Simulation summary

| compound | symmetry | method | remark | B/G | vl [km s⁻¹] | shear wave velocity [km s⁻¹] | Debye velocity [km s⁻¹] | ΘD [K] | minimum lattice thermal conductivity [W/(m·K)] |
|---|---|---|---|---|---|---|---|---|---|
| orthorhombic PtBiAgS3 | P212121 | DFT-r2SCAN | - | 2.63 | 2.92 | 1.46 | 1.64 | 175 | 0.42 |
| triclinic Cr8O21 | P-1 | r2SCAN+U | - | 1.74 | 4.12 | 2.35 | 2.61 | 322 | 0.84 |
| SrPdAs2 | Cmcm | DFT-r2SCAN | metallic, and in good metals electrons carry most of the heat | 2.87 | 4.17 | 2.03 | 2.28 | 242 | 0.58 |
| cubic AuNi4Ho | F-43m | DFT-r2SCAN | metallic, and in good metals electrons carry most of the heat | 2.22 | 4.67 | 2.48 | 2.77 | 345 | 0.94 |
| Ni2Bi3 | R-3c | DFT-r2SCAN | metallic, and in good metals electrons carry most of the heat | 2.39 | 3.41 | 1.77 | 1.98 | 210 | 0.49 |
| orthorhombic Ga5IrSc6 | Cmmm | DFT-r2SCAN | metallic, and in good metals electrons carry most of the heat | 2.28 | 4.94 | 2.60 | 2.91 | 329 | 0.81 |
| trigonal Sn2Pt2ScLa | P-3m1 | DFT-r2SCAN | metallic, and in good metals electrons carry most of the heat | 2.45 | 4.04 | 2.08 | 2.33 | 245 | 0.57 |
| Sc2CuGa | Fm-3m | DFT-r2SCAN | metallic, and in good metals electrons carry most of the heat | 1.76 | 5.60 | 3.18 | 3.54 | 403 | 0.97 |
| Ca3P | P21/m | r2SCAN+rVV10 | metallic, and in good metals electrons carry most of the heat | 1.61 | 5.05 | 2.95 | 3.27 | 304 | 0.59 |
| orthorhombic Zn3Ir2Ni | Cmmm | DFT-r2SCAN | metallic, and in good metals electrons carry most of the heat | 2.44 | 4.85 | 2.50 | 2.80 | 354 | 0.99 |
| rhombohedral Rh4NiSi2 | R-3m | DFT-r2SCAN | metallic, and in good metals electrons carry most of the heat | 2.37 | 6.19 | 3.21 | 3.60 | 452 | 1.2 |
| monoclinic PbNaRb3O4 | P21/c | DFT-r2SCAN | - | 2.12 | 3.38 | 1.82 | 2.03 | 219 | 0.51 |
| trigonal CrSr3Sb2O9 | P-3m1 | r2SCAN+U | metallic, and in good metals electrons carry most of the heat | 1.68 | 6.92 | 3.99 | 4.43 | 561 | 1.5 |
| rhombohedral RhLa6O12 | R-3 | DFT-r2SCAN | - | 2.50 | 5.63 | 2.88 | 3.22 | 381 | 1.0 |
| orthorhombic RuIn2BiO8 | Cmmm | DFT-r2SCAN | - | 2.51 | 6.01 | 3.06 | 3.43 | 439 | 1.2 |
| monoclinic Hf3Cu2Tl2Se8 | C2/m | r2SCAN+rVV10 | - | 1.59 | 3.02 | 1.77 | 1.96 | 202 | 0.44 |